Calculated properties

SiO$_2$(101) (α-cristobalite, 4.9 single silanols/nm²), band of the Hf-O stretch of O bonded to Hf and Si (mixed with the Si-O stretch of O bonded to Hf and Si; one mode per cell) at the reacting site after the step Hf-O-H* + SiMe3(NMe2) → Hf-O-SiMe3* + HNMe2 (earlier: HfCl4 binds at O-H and loses Cl as HCl, then H2O replaces the grafted group's Cl with OH, releasing HCl (three times)), slab model with a cell area of 1.6 nm²
functional: r2SCAN+rVV10
remark: not checked against measurements; the product may have lower forms
surface-normal component of the infrared intensity per cell: 20 km/mol